Ga3AsBi2 [I-4m2] by DFT-PBEsol => density of states within about 0.2 eV of the Fermi level 0.089 states/eV per atom
monoclinic SnMgP₂O₈ [C2/m], -1.5% biaxial strain in the (100) plane, other dimensions held by DFT-HSE06 => theoretical smallest direct gap 5.114 eV
orthorhombic Mo₆NbV [Amm2] by AM05 => density of states within about 0.2 eV of the Fermi level 0.532 states/eV per atom
trigonal Nb₂Li₂Se₃Te [P3m1] by DFT-r2SCAN => hole mass (harmonic mean over directions) 0.672 m_e